Computed values

Li₂Cu₂NpSe₄ (C2/m, #12)
functional: r2SCAN
magnetic moment: 0.00 μ_B/atom

KLi6ZrO6 (R-3m)
functional: r2SCAN
E_f: -2.26 eV atom⁻¹

NiPdGa₂ (P2₁, #4)
functional: r2SCAN
number of 3d electrons per nickel atom in filled states: 8.9
DOS-weighted average of E − EF over occupied Ni 3d states: -1.75 eV
number of 4d electrons per palladium atom in filled states: 9.2
DOS-weighted average of E − EF over occupied Pd 4d states: -3.74 eV
number of 4s electrons per gallium atom in filled states: 1.1
DOS-weighted average of E − EF over occupied Ga 4s states: -6.89 eV

Hf₆Si₂B (P-62m, #189)
functional: r2SCAN
resistivity–mean free path product along the worst axis: 44.7 ×10⁻¹⁶ Ω m²

Nb₅CrRu₄ (P4/mmm, #123)
functional: r2SCAN
zz component of the Cr electric-field-gradient tensor in its principal axis system: 2.87 ×10²¹ V/m²
(Vxx − Vyy)/Vzz at the Cr site: 0.00
magnitude of e²qQ/h at the Cr site: 10.4 MHz
highest pure quadrupole resonance frequency of chromium: 5.21 MHz

Mn₂CoGaC (P4/mmm, #123)
functional: r2SCAN
average Mn Bader charge: 0.78 e
average Co Bader charge: 0.21 e
average Ga Bader charge: -0.29 e
average C Bader charge: -1.48 e

Ti₆TaIr₅ (Immm, #71)
functional: r2SCAN
resistivity–mean free path product along the worst axis: 25.6 ×10⁻¹⁶ Ω m²

Pd₃Zn₃Al₂ (P-62m, #189)
functional: r2SCAN
plasma frequency ωp: 5.69 eV
rms electron group velocity at EF: 8.80 ×10⁵ m/s
figure of merit ρ0λ: 13.9 ×10⁻¹⁶ Ω m²
smallest principal plasma frequency: 5.58 eV
largest principal value of ωp: 5.91 eV
ρλ along the most favorable axis: 11.3 ×10⁻¹⁶ Ω m²

ScFeRhSi₂ (I-4m2, #119)
functional: r2SCAN
volume per atom: 14.8 A^3/atom

ScCoRh2Ga4 (R-3m)
functional: r2SCAN
zz component of the Sc electric-field-gradient tensor in its principal axis system: 0.33 ×10²¹ V/m²
(Vxx − Vyy)/Vzz at the Sc site: 0.28
magnitude of e²qQ/h at the Sc site: 1.76 MHz
highest pure quadrupole resonance frequency of scandium: 0.375 MHz
zz component of the Co electric-field-gradient tensor in its principal axis system: 0.35 ×10²¹ V/m²
(Vxx − Vyy)/Vzz at the Co site: 0.47

LaIr₅Si₂ (Immm, #71)
functional: r2SCAN
R(450 nm): 51 %
R(550 nm): 54 %
R(633 nm): 56 %
R(650 nm): 56 %

CaAl2Si3O10 (Cc)
functional: r2SCAN
electron density-of-states effective mass: 0.54 m0
effective density of states at the conduction band edge at 300 K: 9.8e+18 per cm³
gap to the next-higher conduction band: 1.27 eV
hole effective mass mh*: 14 m0
mdh*: 15 m0
300 K effective density of valence-band states NV: 1.4e+21 per cm³